When C<sub>29</sub>H<sub>32</sub>N<sub>4</sub>O<sub>4</sub> (I-4) is calculated with r2SCAN+rVV10, the electron density of states mass is 12 m_e, the effective density of conduction states at 300 K is 1e+21 per cm³, the distance to the next conduction band is 0.00 eV, the hole mass is 19 m_e, the hole density of states mass is 13 m_e and the effective density of valence states at 300 K is 1.1e+21 per cm³.

We ran r2SCAN on GaVNbC (P-3m1) (remark: metallic, and in good metals electrons carry most of the heat) and found that its bulk over shear modulus is 1.69, its longitudinal sound speed is 6.76 km/s, its transverse sound speed is 3.89 km/s, its mean sound speed is 4.32 km/s, its Debye temperature is 544 K and its minimum lattice thermal conductivity is 1.4 W/(m K).

When BaCuVS3 (Cmcm) is calculated with r2SCAN, the electrons per atom (filled shells, S 3p) is 5.0 and the band centre from the Fermi level (filled shells, S 3p) is -3.49 eV.

When NaSbSe<sub>2</sub> (C2/c) is calculated with r2SCAN+rVV10, the electrons per atom (filled shells, Sb 5s) is 1.8, the band centre from the valence band top (filled shells, Sb 5s) is -8.81 eV, the electrons per atom (filled shells, Sb 5p) is 2.5, the electrons per atom (filled shells, Se 4p) is 4.7 and the band centre from the valence band top (filled shells, Se 4p) is -2.59 eV.